Calculated properties

[r2SCAN] BaF2 in P63/mmc: relative energy (fluorite-type polymorph taken as zero) = 95.56 meV atom⁻¹